DFT results

1. Ru in P63/mmc, H-H pair (interstitial H), 96-site supercell, 2.71 Å apart, sharing 2 host neighbours, each H beside 6 Ru: r2SCAN (remark: not checked against measurements) E_b (positive if bound) -0.002 eV
2. amorphous AlN, reaction Al-N + HCl → Al-Cl + H-N of one molecule with one Al-N bond, at one 1.85 Å bond picked for a low transition state, with the attacked Al bonded to 4 N, and the leaving N to 4 Al at angles of 88°, 92° and 113° to the bond: r2SCAN on r2SCAN+rVV10 geometries (remark: the same calculation in r2SCAN+rVV10 missed its lab check on reaction energies; a learned potential made the glass; other bonds change too; the search is unsure in glasses with a metal; the molecule falls apart with no barrier; the attacked bond doesn't fully break) reaction energy relative to the gas-phase molecule and the pristine glass (negative = exothermic) -0.20 eV
3. the gas-phase dissociative electron attachment e⁻ + NbFCl → NbCl + F⁻: CCSD(T)//ωB97X-D3(BJ) (remark: not checked against measurements) thermochemical threshold E_th(0 K) 3.23 eV
4. H-passivated Si(001)-(2×1) with one C atom immediately below the reaction site, reaction GeH4(g) + H* → GeH3* + H2(g) (exchange with a surface group; the molecule's Ge atom gives one of its own H atoms to the leaving group, and takes the surface's) at a surface Si atom, A = 2.36 nm² per surface cell: transition-state theory on HSE06-D3(BJ)//r2SCAN+rVV10 (remark: not checked against measurements) log10 r (r in s⁻¹ per free site), from the gas phase at 1 Torr and 400 °C -8.8, log10 r (r in s⁻¹ per free site), from the gas phase at 1 Torr and 600 °C -5.5, log10 r (r in s⁻¹ per free site), from the gas phase at 1 Torr and 800 °C -3.5, log10 r (r in s⁻¹ per free site), from the gas phase at 1 Torr and 1000 °C -2.0, log10 of the rate constant in s⁻¹ from the adsorbed state at 400 °C -1.7, log10 of the rate constant in s⁻¹ from the adsorbed state at 600 °C 1.9
5. elementary step CH3CH2C(O)CHCHCHCH* + * → CH3CHC(O)CHCHCHCH* + H* on Rh(111): harmonic transition-state theory on rev-vdW-DF2 (remark: this method missed its lab check on barriers) decadic logarithm of the forward rate coefficient in s⁻¹ at 200 °C 10.6, decadic logarithm of the forward rate coefficient in s⁻¹ at 300 °C 11.0, decadic logarithm of the forward rate coefficient in s⁻¹ at 400 °C 11.2, log10(k_rev/s⁻¹) at 300 °C, per site at unit coverages 6.5
6. gaseous Nb(OMe)3⁺, doublet, cation of: trimethoxoniobium: ωB97X-D3(BJ) zero-point energy 3.440 eV
7. wurtzite gallium mononitride, point defect Sb_Ga, charge +1, spin 1/2, about C3v symmetry, nucleus: Ga with 4 N at 1.93 to 1.97 Å, 5.16 Å from the atom with the most spin, mean of 3 alike: PBEsol on HSE06 geometries C_Q(⁶⁹Ga) 15.6 MHz, Voronoi atomic spin population ρ 0.006 electrons
8. aqueous conversion of [CeF(OH)(H2O)6]²⁺ (square antiprismatic, singlet) to [CeF(OH)(H2O)5]²⁺ (capped trigonal prismatic, singlet), stoichiometry completed with H₂O(l): ωB97M-V/SMD//B3LYP-D4 with no outer waters (remark: not checked against measurements) standard Gibbs free energy change at 25 °C 0.4 kJ/mol
9. low-density amorphous InGaZnO4 (4.75 g/cm³), O atom (bonded to 3 In; 3.60 Å from the defect) at interstitial H (charge -1; as a hydroxyl; nearest metals Zn at 2.4 Å, In at 2.5 Å, Zn at 2.5 Å, Zn at 2.9 Å and Ga at 3.1 Å): LAK on r2SCAN geometries (remark: such values missed their lab check; a learned potential made the glass; metals trap two of the electrons, and in HSE06 such forms are almost never as stable as charge +1) NQCC C_Q for ¹⁷O 5.51 MHz
10. alpha-aluminum(III) oxide in R-3c, point defect As_O, q = +5, As relaxed into a vacancy–As_i-like complex, phonon–electron scattering omitted, n_def = 1 × 10^20 cm^-3: r2SCAN + T-matrix and Boltzmann transport (remark: this method missed its lab check on dopants that give free carriers; the defect's scattering is probably a little low) lattice thermal conductivity perpendicular to the c axis at room temperature 21.5 W/(m·K), lattice contribution to the thermal conductivity in the c direction at room temperature 21.8 W/(m·K)
11. Ni adatom on Al-terminated D513 Ni2Al3(10-10), unreconstructed surface, lowest-energy termination: PBEsol (remark: the same calculation in r2SCAN missed its lab check on pure metals' adatoms; a lower form of the defect may exist) energy barrier to migration parallel to [010] 1.15 eV, activation energy Q for [010] diffusion, formation plus migration, at exact stoichiometry and 300 °C 2.21 eV, migration energy perpendicular to [010] 1.38 eV, total activation energy of diffusion (E_form + E_mig), direction perpendicular to [010], stoichiometric crystal at 300 °C 2.44 eV, E_TS − E(lowest metastable state) on the migration path across [010] 0.70 eV
12. gaseous AlCl2(OEt), name: dichloro(ethoxo)aluminium: ωB97M-V//ωB97X-D3(BJ) (remark: not checked against measurements) first vertical ionization energy 10.85 eV, AIE 10.00 eV, adiabatic electron affinity (EA_a) 0.80 eV, anion VDE 2.19 eV